First-principles data

We ran r2SCAN on an In atom (bonded to 6 O; 2.70 Å from the defect) at interstitial H (charge -1; as a hydroxyl; nearest metals In at 2.6 Å, In at 2.7 Å, In at 2.7 Å, Zn at 2.8 Å and Ga at 2.9 Å) in amorphous 5:1:6 indium-gallium-zinc oxide (remark: not checked against measurements; a learned potential made the glass; metals trap two of the electrons, and in HSE06 such forms are almost never as stable as charge +1; includes a lasting rearrangement of the glass; without the cell's charged background, about 0.2 eV higher per unit of positive charge; with the core hole its sign may differ) and found that its ΔEB(In 1s, initial state) with respect to the pristine-film In average is -0.34 eV and its initial-state ΔBE(In 1s) vs. the same atom without the defect is 0.28 eV.
We ran r2SCAN on an In atom (bonded to 5 O; 3.44 Å from the defect) at an O vacancy holding two H (charge 0; as two H on metals; the missing O was bonded to 2 In, 1 Ga and 1 Zn; nearest metals In at 1.8 Å, Ga at 2.1 Å, Zn at 2.4 Å, In at 2.4 Å and In at 3.4 Å) in amorphous 2:3:1 indium-gallium-zinc oxide (remark: not checked against measurements; a learned potential made the glass; with the core hole its sign may differ) and found that its ΔEB(In 1s, initial state) with respect to the pristine-film In average is 0.50 eV and its initial-state ΔBE(In 1s) vs. the same atom without the defect is 0.04 eV.
When an In atom (bonded to 5 O; 3.87 Å from the defect) at an O vacancy holding one H (charge +1; as H on metal; the missing O was bonded to 1 In, 2 Ga and 1 Zn; nearest metals Ga at 1.8 Å, Zn at 2.1 Å, In at 2.3 Å, Ga at 2.3 Å and Ga at 3.4 Å) in amorphous InGaZnO4 is calculated with r2SCAN (remark: not checked against measurements; a learned potential made the glass; without the cell's charged background, about 0.2 eV higher per unit of positive charge; with the core hole its sign may differ), the ΔEB(In 1s, initial state) with respect to the pristine-film In average is 0.28 eV and the initial-state ΔBE(In 1s) vs. the same atom without the defect is -0.05 eV.
When an In atom (with a share of the trapped electrons; neighbours O at 2.10, 2.15, 2.25 and 2.27 Å; nearest metal Ga at 2.60 Å; 4.53 Å from the defect) at interstitial H (charge -1; as a hydroxyl; nearest metals Ga at 2.4 Å, In at 2.7 Å, In at 2.8 Å, In at 2.8 Å and In at 3.2 Å) in amorphous indium gallium oxide with an atomic In:Ga ratio of 2:1 is calculated with r2SCAN (remark: not checked against measurements; a learned potential made the glass; it may ionize in a larger cell; metals trap two of the electrons, and in HSE06 such forms are almost never as stable as charge +1; without the cell's charged background, about 0.2 eV higher per unit of positive charge; with the core hole its sign may differ), the ΔEB(In 1s, initial state) with respect to the pristine-film In average is 0.04 eV and the initial-state ΔBE(In 1s) vs. the same atom without the defect is 0.04 eV.